{"formula": "Cu in place of one Ir atom 2.2 Å below the Ir(111) surface", "xc": "RPBE on rescaled rev-vdW-DF2 geometries", "remark": "the same calculation in rev-vdW-DF2 missed its lab check on pure metals", "substitution energy (Cu taken from solid Cu, Ir returned to solid Ir) [eV]": 0.31, "segregation energy (from the like site 4.4 Å deep, negative if this site is favored) [eV]": -0.28}
{"formula": "Rh substituted at the Ru position in non-crystalline Ru₇₂B₂₈", "case": "average over sites", "xc": "DFT-r2SCAN", "remark": "not checked against measurements; a learned potential made the glass", "substitution energy (against bulk Rh and bulk Ru) [eV]": -0.13}
{"formula": "Si-terminated ZrSi₂(021) with one Si atom in the surface plane replaced by Cu", "case": "axes c < a < b", "xc": "rev-vdW-DF2", "remark": "this method missed its lab check on pure metals", "substitution energy (Cu taken from solid Cu, Si returned to solid Si) [eV]": 1.08}
{"formula": "phosphorus replacing one host atom in the outermost plane of the molybdenum (100) surface", "xc": "rev-vdW-DF2", "remark": "this method missed its lab check on pure metals; metastable, as the impurity lies lower away from the site", "substitution energy (P taken from gaseous PH3 minus 3/2 H2, Mo returned to solid Mo) [eV]": -2.40, "segregation energy (from the like site 4.6 Å deep, negative if this site is favored) [eV]": -2.51}
{"formula": "Ni in place of one Pd atom in the top plane of the Pd(100) surface", "xc": "r²SCAN+rVV10 on rescaled rev-vdW-DF2 geometries", "remark": "the same calculation in rev-vdW-DF2 missed its lab check on pure metals; magnetic, but relaxed without spin", "substitution energy (Ni taken from ferromagnetic solid Ni, Pd returned to solid Pd) [eV]": 0.49}
{"formula": "substitutional Br at the Si site 4.9 Å below the Ni/Si-terminated NiSi(111) surface", "case": "shortest axis b, longest axis c", "xc": "RPBE on rescaled rev-vdW-DF2 geometries", "remark": "the same calculation in rev-vdW-DF2 missed its lab check on pure metals", "substitution energy (Br taken from gaseous HBr minus ½ H2, Si returned to solid Si) [eV]": 3.63}
{"formula": "one Mo atom replacing one Si atom 4.4 Å under the Si-terminated (112) face of MoSi₂ in its tetragonal form", "xc": "rev-vdW-DF2", "remark": "this method missed its lab check on pure metals", "substitution energy (Mo taken from solid Mo, Si returned to solid Si) [eV]": 2.23}
{"formula": "F in place of one Si atom in the top plane of the Si-terminated C49-TiSi2(021) surface", "case": "axes a < c < b, F relaxes off the site", "xc": "BEEF-vdW on rescaled rev-vdW-DF2 geometries", "remark": "the same calculation in rev-vdW-DF2 missed its lab check on pure metals; the real surface would probably be partly covered by its own adatoms", "substitution energy (F taken from gaseous HF minus ½ H2, Si returned to solid Si) [eV]": -1.31, "segregation energy (from the like site 5.4 Å deep, negative if this site is favored) [eV]": -3.11}
{"formula": "Pt in place of one Si atom 3.5 Å below the Ni-terminated δ-Ni2Si(100) surface", "case": "axes b < a < c", "xc": "rev-vdW-DF2", "remark": "this method missed its lab check on pure metals; the clean slab may be magnetic", "substitution energy (Pt taken from solid Pt, Si returned to solid Si) [eV]": 2.10}
{"formula": "Mg_Cu in Cu(110) (site depth 3.7 Å)", "xc": "r²SCAN+rVV10 on rescaled rev-vdW-DF2 geometries", "remark": "the same calculation in rev-vdW-DF2 missed its lab check on pure metals", "substitution energy (Mg taken from solid Mg, Cu returned to solid Cu) [eV]": 0.09}
{"formula": "N_Al in Al(111) (site depth 2.4 Å)", "case": "N does not stay on-site when relaxed", "xc": "RPBE on rescaled rev-vdW-DF2 geometries", "remark": "the same calculation in rev-vdW-DF2 missed its lab check on pure metals; metastable, as a structure with a displaced host atom lies lower", "substitution energy (N taken from gaseous NH3 minus 3/2 H2, Al returned to solid Al) [eV]": 1.44, "segregation energy (from the like site 4.7 Å deep, negative if this site is favored) [eV]": 0.01}
{"formula": "substitutional Mo at the Ir site 4.4 Å below the Al/Ir-terminated IrAl(110) surface", "xc": "r²SCAN+rVV10 on rescaled rev-vdW-DF2 geometries", "remark": "the same calculation in rev-vdW-DF2 missed its lab check on pure metals", "substitution energy (Mo taken from solid Mo, Ir returned to solid Ir) [eV]": 2.39}
{"formula": "one nitrogen atom incorporated on the aluminum sublattice of RhAl at 4.3 Å below the Al/Rh-terminated (110) face", "case": "N does not stay on-site when relaxed", "xc": "RPBE on rescaled rev-vdW-DF2 geometries", "remark": "the same calculation in rev-vdW-DF2 missed its lab check on pure metals", "substitution energy (N taken from gaseous NH3 minus 3/2 H2, Al returned to solid Al) [eV]": 6.03}
{"formula": "Ru in place of one N atom 2.1 Å below the TiN(100) surface", "case": "Ru does not stay on-site when relaxed", "xc": "rev-vdW-DF2", "remark": "this method missed its lab check on pure metals", "substitution energy (Ru taken from solid Ru, N returned to gaseous NH3 minus 3/2 H2) [eV]": 6.90, "segregation energy (from the like site 4.3 Å deep, negative if this site is favored) [eV]": -0.69}
{"formula": "one boron atom incorporated on the cobalt sublattice of CoSi₂ at 3.8 Å below the Co/Si-terminated (110) face", "xc": "r²SCAN+rVV10 on rescaled rev-vdW-DF2 geometries", "remark": "the same calculation in rev-vdW-DF2 missed its lab check on pure metals", "substitution energy (B taken from gaseous BH3 minus 3/2 H2, Co returned to ferromagnetic solid Co) [eV]": 0.49}
{"formula": "ferromagnetic Co(0001) with one Co atom at a depth of 4.0 Å replaced by Ge", "xc": "r²SCAN+rVV10 on rescaled rev-vdW-DF2 geometries", "remark": "the same calculation in rev-vdW-DF2 missed its lab check on pure metals", "substitution energy (Ge taken from solid Ge, Co returned to ferromagnetic solid Co) [eV]": -0.14}